First-principles data

r2SCAN+rVV10 gives cubic ThO2(111) with an orthorhombic K2PtS2(011) overlayer a work of separation W_sep of 0.530 J m-2, a smallest cross-interface atomic separation of 2.62 Å and an interface dipole of -0.974 eV. r2SCAN predicts that ScZrTiOs2Ir (space group P4mm, No. 99) has a mass density of 12.86 g/cm3, a ΔE vs. competing phases of 82 meV per atom, a cohesive energy of the solid of 7.03 eV atom⁻¹ and an electronic DOS g(EF) of 0.27 per eV per atom. r2SCAN with HSE06 band edges gives a Re contact to InP(001) (remark: this method failed a lab check: a barrier's change between two contacts on one III–V crystal; this method failed a lab check: a barrier's change between two nitrides or other such compounds on Si or Ge) a Schottky barrier to the conduction band of 0.334 eV and a Schottky barrier to the valence band of 1.00 eV. r2SCAN+rVV10 predicts that tetragonal Ca4P2O(001) with a cubic SrSe(100) overlayer, lattice match 2 has a work of separation W_sep of 0.456 J m-2, a smallest cross-interface atomic separation of 2.94 Å and an interface dipole of -0.0778 eV.